Calculated properties

1. H absorbed interstitially just under the (111) surface of Pd, the most weakly bound atom of an adsorbed layer of 15.1 H atoms/nm² (9 per cell), with the others left on the surface, most stable site 2.15 to 4.3 Å deep: rev-vdW-DF2 height of H above the clean surface's top atoms -3.35 Å, distance from H to the nearest Pd 1.97 Å, distance from H to the nearest other H of the layer 4.59 Å, Bader charge of H -0.01 e
2. H in-diffusion saddle point for the mixed Si–Ti termination of Ti₅Si₃(0001), 2.1 H atoms/nm², between its most stable site on the surface and that up to 2.15 Å deep: rev-vdW-DF2 height of H above the clean surface's top atoms -0.95 Å, distance from H to the nearest Ti 1.97 Å, Bader charge of H -0.73 e
3. interstitial H in the subsurface of Si-terminated Mo₃Si(110), the most weakly bound atom of an adsorbed layer of 10.3 H atoms/nm² (7 per cell), with the others left on the surface, most stable site up to 2.15 Å deep: rev-vdW-DF2 height of H above the clean surface's top atoms -1.21 Å, distance from H to the nearest Mo 1.87 Å, distance from H to the nearest other H of the layer 2.65 Å, Bader charge of H -0.42 e